According to GGA-PBE, the (010) orthorhombic HfTiSi$_2$ surface (Pmc2$_1$, orthorhombic) (10.2 Å film) has a D(E) averaged from about 0.2 eV below to about 0.2 eV above E$_F$ of 0.682 states/eV per atom.
According to DFT-LDA, rhombohedral Mn$_2$SbPSe$_6$ (R3, rhombohedral) has a D(E) averaged from about 0.2 eV below to about 0.2 eV above E$_F$ of 0.514 states/eV per atom, a spin polarization P close to the Fermi level of 36.00 % and a largest on-site spin moment of 3.721 μB.
At the GGA-PBEsol level, the (110) orthorhombic WMoN$_2$ surface (Pmm2, orthorhombic) (9.1 Å film) shows a D(E) averaged from about 0.2 eV below to about 0.2 eV above E$_F$ of 0.663 states/eV per atom.
According to revPBE, tetragonal HfTi$_2$N$_2$O (I4mm, tetragonal) has a D(E) averaged from about 0.2 eV below to about 0.2 eV above E$_F$ of 0.462 states/eV per atom.
At the GGA-PBEsol level, the (11-20) rhombohedral PdAu surface (R-3m, rhombohedral) (10.1 Å film) (remark: doubtful) shows a D(E) averaged from about 0.2 eV below to about 0.2 eV above E$_F$ of 0.833 states/eV per atom.
At the r2SCAN+rVV10 level, the (0001) hexagonal Co$_3$Si surface (P6$_3$/mmc, hexagonal) (3.9 Å film) shows a D(E) averaged from about 0.2 eV below to about 0.2 eV above E$_F$ of 1.680 states/eV per atom.
According to DFT-LDA, the (11-20) hexagonal tungsten mononitride surface (P-6m2, hexagonal) (4.3 Å film) has a D(E) averaged from about 0.2 eV below to about 0.2 eV above E$_F$ of 0.630 states/eV per atom.
According to PBEsol+D3(BJ), a (001) film of CaAg (about 14 Å thick, with Ga for the outermost Ag) has a D(E) averaged from about 0.2 eV below to about 0.2 eV above E$_F$ of 0.636 states/eV per atom.
According to GGA-PBEsol, the (101) tetragonal PtAl surface (P4/mmm, tetragonal) (12.8 Å film) has a D(E) averaged from about 0.2 eV below to about 0.2 eV above E$_F$ of 0.279 states/eV per atom.
At the GGA-PBE level, the (11-20) surface of TaMoCN (P3m1) (8.8 Å film) (remark: doubtful) shows a D(E) averaged from about 0.2 eV below to about 0.2 eV above E$_F$ of 0.370 states/eV per atom.
At the r²SCAN level, the (10-11) hexagonal Ta$_2$NbC$_3$ surface (P-62m, hexagonal) (7.5 Å film) shows a D(E) averaged from about 0.2 eV below to about 0.2 eV above E$_F$ of 0.310 states/eV per atom.
At the optB86b-vdW level, the (100) tetragonal ThAgPO surface (P4/nmm, tetragonal) (9.9 Å film) shows a D(E) averaged from about 0.2 eV below to about 0.2 eV above E$_F$ of 0.115 states/eV per atom.
At the GGA-PBEsol level, hexagonal TiTaSi$_2$ (P-6m2, hexagonal) shows a D(E) averaged from about 0.2 eV below to about 0.2 eV above E$_F$ of 0.420 states/eV per atom, a Fermi-surface average of v$_F$ of 6.578 10⁵ m/s, a polycrystalline shear modulus in the Voigt-Reuss-Hill approximation of 66.44 GPa, an E$_{VRH}$ of 176.4 GPa, an elastic stiffness coefficient c$_{11}$ of 205.5 GPa and an elastic stiffness coefficient c$_{12}$ of 145.9 GPa.
At the GGA-PBE level, the (010) surface of Ta2AsP (Imm2) (8.5 Å film) shows a D(E) averaged from about 0.2 eV below to about 0.2 eV above E$_F$ of 0.658 states/eV per atom.
According to BLYP, the (111) cubic Cu$_3$Ni surface (Pm-3m, cubic) (8.2 Å film) has a D(E) averaged from about 0.2 eV below to about 0.2 eV above E$_F$ of 0.470 states/eV per atom.
According to r2SCAN+rVV10, rhombohedral nickel subsulphide has a D(E) averaged from about 0.2 eV below to about 0.2 eV above E$_F$ of 0.420 states/eV per atom.
According to revPBE, hexagonal Lu (lutecium) (P6$_3$/mmc, hexagonal) has a D(E) averaged from about 0.2 eV below to about 0.2 eV above E$_F$ of 1.740 states/eV per atom and a Fermi-surface average of v$_F$ of 2.910 10⁵ m/s.
According to GGA-PBE, the (110) facet of cubic TiSi (titanium monosilicide) (Fm-3m, cubic) (8.9 Å film) has a D(E) averaged from about 0.2 eV below to about 0.2 eV above E$_F$ of 0.676 states/eV per atom.
According to DFT-LDA, a thin film exposing the (11-20) face of TiS (titanium monosulphide) (about 11 Å thick, with Te for the outermost S) has a D(E) averaged from about 0.2 eV below to about 0.2 eV above E$_F$ of 0.814 states/eV per atom, a spin polarization P close to the Fermi level of 15.40 % and a largest on-site spin moment of 0.262 μB.
According to GGA-PBEsol, the (11-20) hexagonal SrAlGe surface (P-6m2, hexagonal) (10.7 Å film) has a D(E) averaged from about 0.2 eV below to about 0.2 eV above E$_F$ of 0.453 states/eV per atom.
At the DFT-LDA level, a sheet of 1T-TiSe2 (P-3m1) (4 layers) shows a D(E) averaged from about 0.2 eV below to about 0.2 eV above E$_F$ of 0.328 states/eV per atom.
According to WC, cubic V (vanadium metal) (Im-3m, cubic) has a D(E) averaged from about 0.2 eV below to about 0.2 eV above E$_F$ of 1.793 states/eV per atom and a Fermi-surface average of v$_F$ of 3.920 10⁵ m/s.
According to DFT-LDA, monoclinic ZrTiAs$_2$Br$_2$ (P2/m, monoclinic) has a D(E) averaged from about 0.2 eV below to about 0.2 eV above E$_F$ of 0.424 states/eV per atom.
According to GGA-PBE, VSn2S6 (C2/m) has a D(E) averaged from about 0.2 eV below to about 0.2 eV above E$_F$ of 0.419 states/eV per atom, a spin polarization P close to the Fermi level of 83.88 % and a largest on-site spin moment of 1.070 μB.